First-principles data

ordered Al0.75In0.25N (Cm) (under uniaxial strain of +0.75% in the [010] direction) was studied in r2SCAN, where its average electron effective mass equals 0.26 m₀.
the lead lanthanum niobium oxide Pb2LaNbO6 (C2/m) (+0.5% isotropic strain within the (010) plane) was studied in PBE, where its average electron effective mass equals 0.37 m₀.
Within GLLB-SC, PbSnF2Br2 (P4mm) (using the PbSnF2Cl2 cell parameters) is found to have an average electron effective mass of 0.40 m₀.
Within PBEsol, BaSrZrSnO6 (F-43m) is found to have an average electron effective mass of 0.39 m₀.
BaSeO4 (F-43m) was studied in PBEsol, where its average electron effective mass equals 0.43 m₀.
Within LDA, Ge2SSe (Amm2) is found to have an average electron effective mass of 0.27 m₀.
Within PBEsol, SrPbTi2O6 (P4mm) (remark: doubtful) is found to have an average electron effective mass of 0.72 m₀.
the barium aluminum tin oxide BaAl2SnO6 (R32) (at 4.5 GPa) was studied in PBE, where its average electron effective mass equals 0.19 m₀.
Pb3ZrTi2O9 (P4/mmm) was studied in PBE, where its average electron effective mass equals 0.71 m₀.
Within PBE, the scandium gallium nitride Sc2GaN3 (C2/m) (under uniaxial strain of -2% in the [100] direction) (remark: doubtful) is found to have an average electron effective mass of 0.36 m₀.
Al5B2N7 (R3m) was studied in LDA, where its average electron effective mass equals 0.38 m₀.
Within SCAN, YSc2N3 (P-3m1) is found to have an average electron effective mass of 0.23 m₀.
Within r2SCAN, ordered ZnS0.25Se0.25Te0.5 (P3m1) is found to have an average electron effective mass of 0.16 m₀.
the sodium yttrium iron oxide NaY2FeO6 (R-3) (under uniaxial strain of +1.5% in the [0001] direction) was studied in PBEsol+U (remark: doubtful), where its average electron effective mass equals 3.13 m₀.
bismuth orthoniobate (BiNbO4) (Pnna) ([100], [010] shear strain component = +1.5%) was studied in WC, where its average electron effective mass equals 0.92 m₀.
Within PBE+D3, ordered Rb0.5K0.5Br0.5I0.5 (P4/mmm) (+3.6% isotropic strain within the (001) plane) is found to have an average electron effective mass of 0.38 m₀.
ordered W0.5Mo0.5O2 (Cm) (at 3 GPa) was studied in LDA (remark: doubtful), where its average electron effective mass equals 0.64 m₀.
Within rSCAN, the yttrium aluminum nitride YAl5N6 (P-3m1) (using the YGa5N6 cell parameters) is found to have an average electron effective mass of 0.62 m₀.
Within PBE, the indium scandium oxide InSc3O6 (Cm) is found to have an average electron effective mass of 0.58 m₀.
A two-dimensional structure of ordered In0.5Ga0.5Se was studied in r2SCAN, where its average electron effective mass equals 0.17 m₀.
Within PBE, zinc tin trioxide (ZnSnO3) (R32) (using the CdSnO3 cell parameters) is found to have an average electron effective mass of 0.12 m₀.
Within PBE, Bi2TaSbO8 (Cm) is found to have an average electron effective mass of 1.00 m₀.
Within AM05, the gallium aluminum oxide GaAlO3 (R3c) is found to have an average electron effective mass of 0.32 m₀.
Within PBEsol, CsGeI3 (R3m) (-1% biaxial strain in the (11-20) plane) is found to have an average electron effective mass of 0.19 m₀.